Simulation summary

HSE06 hybrid DFT run on tetragonal Sc₄CS₃ (I4/mmm) finished: calculated band-gap energy = 0.00 eV
WC run on trigonal IrAgTl₂Cl₆ (P3̄m1) finished: hole effective mass (harmonic mean over directions) = 2.186 m_e
MACE-MPA-0 (machine-learned potential) run on tetragonal PbSn₈Ge (P4/m) (remark: doubtful: it relaxed to a cell whose proportions differ from the given one's by over 8%) finished: θD from elastic constants = 92.02 K
DFT (PBEsol) run on tetragonal GaCsF₄ (P4/mmm) finished: ΔHf = -2.75 eV per atom